First-principles data

| Formula | Case | Method | Remark | Result |
|---|---|---|---|---|
| parallel bilayer of Bi2SeTe2 in AbCaB CaBcA stacking | sites lettered from the bottom, anions in capitals | rev-vdW-DF2 | not checked against measurements; sensitive to the choice of valence shells | interlayer gap Δz between the interfacial atomic planes 2.877 Å |
| SMoSe/SeMoS bilayer of Janus MoSSe in the AbA BcB configuration | at -4% biaxial strain, sites lettered from the bottom, anions in capitals | r2SCAN+rVV10 | not checked against measurements | interlayer gap Δz between the interfacial atomic planes 3.376 Å; potential step ΔV (upper minus lower vacuum) -21.9 mV; frequency of the shearing vibration between rigid layers 16.1 1/cm; interlayer breathing frequency ωLB in the rigid-layer model 30.6 1/cm; energy spacing between the highest and second-highest valence bands at K 27 meV; interlayer electrostatic potential difference (top minus bottom, averaged over each layer's atoms) -19.5 mV |
| a bilayer of H-WSeTe (Se-W-Te from the bottom) in AbA BcB stacking | sites lettered from the bottom, anions in capitals | r2SCAN+rVV10 | - | interlayer gap Δz between the interfacial atomic planes 3.402 Å; frequency of the shearing vibration between rigid layers 13.8 1/cm; interlayer breathing frequency ωLB in the rigid-layer model 23.1 1/cm |
| SnSe₂ under SnSSe (S-Sn-Se from the bottom), AbC AcB-stacked bilayer | sites lettered from the bottom, anions in capitals, strained to a common lattice | r2SCAN+rVV10 | not checked against measurements | interlayer gap Δz between the interfacial atomic planes 3.077 Å; potential step ΔV (upper minus lower vacuum) 250.2 mV; frequency of the shearing vibration between rigid layers 16.3 1/cm; interlayer breathing frequency ωLB in the rigid-layer model 27.8 1/cm; 2D electron density lost by the bottom layer to the top layer 1.66 ×10¹² cm⁻² |
| a bilayer of MoSiGeN4 (N-Si-N-Mo-N-Ge-N from the bottom) on WSi2N4 in AbBcBbA BaAcAaB stacking | sites lettered from the bottom, anions in capitals, strained to a common lattice | optB86b-vdW | not checked against measurements | interlayer gap Δz between the interfacial atomic planes 2.869 Å; potential step ΔV (upper minus lower vacuum) -566.4 mV; frequency of the shearing vibration between rigid layers 22.4 1/cm; interlayer breathing frequency ωLB in the rigid-layer model 30.5 1/cm |
| antiparallel bilayer of MoGe2N4 in AbBcBbA BaAcAaB stacking | sites lettered from the bottom, anions in capitals | optB86b-vdW | not checked against measurements | interlayer gap Δz between the interfacial atomic planes 2.776 Å; frequency of the shearing vibration between rigid layers 21.4 1/cm; interlayer breathing frequency ωLB in the rigid-layer model 30.1 1/cm |
| a bilayer of PtSSe (Se-Pt-S from the bottom) on SnS2 in AbC AcB stacking | sites lettered from the bottom, anions in capitals, strained to a common lattice | LDA | not checked against measurements | interlayer gap Δz between the interfacial atomic planes 2.835 Å; potential step ΔV (upper minus lower vacuum) -573.0 mV; frequency of the shearing vibration between rigid layers 19.6 1/cm; interlayer breathing frequency ωLB in the rigid-layer model 32.2 1/cm |
| CdI₂-structured ZnCl₂ homobilayer in antiparallel AbC AcB stacking | sites lettered from the bottom, anions in capitals | optB86b-vdW | not checked against measurements | interlayer gap Δz between the interfacial atomic planes 3.083 Å; potential step ΔV (upper minus lower vacuum) 1.6 mV; frequency of the shearing vibration between rigid layers 17.1 1/cm; interlayer breathing frequency ωLB in the rigid-layer model 36.7 1/cm; interlayer electrostatic potential difference (top minus bottom, averaged over each layer's atoms) 1.6 mV |
| AbC AbC-stacked parallel bilayer of ZnBr₂ with the CdI₂ layer structure | sites lettered from the bottom, anions in capitals | rev-vdW-DF2 | not checked against measurements; sensitive to the choice of valence shells | interlayer gap Δz between the interfacial atomic planes 3.248 Å |
| AbbA BaaB-stacked GaSe-type Ga₂SeTe bilayer, upper layer Te-Ga-Ga-Se and lower layer Se-Ga-Ga-Te from the bottom | sites lettered from the bottom, anions in capitals | LDA | not checked against measurements | interlayer gap Δz between the interfacial atomic planes 3.340 Å; frequency of the shearing vibration between rigid layers 14.7 1/cm; interlayer breathing frequency ωLB in the rigid-layer model 25.1 1/cm |
| MoSi₂N₄/MoSi₂N₄ bilayer at 0° twist in AbBcBbA BcCaCcB registry | at +4% biaxial strain, sites lettered from the bottom, anions in capitals | LDA | not checked against measurements | interlayer gap Δz between the interfacial atomic planes 2.945 Å; potential step ΔV (upper minus lower vacuum) 226.1 mV; frequency of the shearing vibration between rigid layers 20.2 1/cm; interlayer breathing frequency ωLB in the rigid-layer model 29.9 1/cm; interlayer electrostatic potential difference (top minus bottom, averaged over each layer's atoms) 221.1 mV |
| parallel-stacked bilayer CdCl₂ in the AbC BcA configuration | sites lettered from the bottom, anions in capitals | r2SCAN+rVV10 | - | interlayer gap Δz between the interfacial atomic planes 2.978 Å; frequency of the shearing vibration between rigid layers 17.0 1/cm; interlayer breathing frequency ωLB in the rigid-layer model 32.5 1/cm |